First-principles data

a-Al2O3 with an OH site density of 7.2 sites/nm², reaction WCl5 → WCl4* + Cl*, in-plane cell area 1.11 nm²
functional: r2SCAN+rVV10
remark: an unconfirmed saddle; one patch of a glass that a learned potential made; other bonds change too; the slab has a lower form
dTS(W–O) of the bond formed in the reaction: 1.75 Å
dTS(Cl–Al) of the bond formed in the reaction: 2.28 Å
W–Cl separation at the saddle point for the bond that breaks: 3.44 Å
lower bound on the imaginary frequency of the transition state: 38 1/cm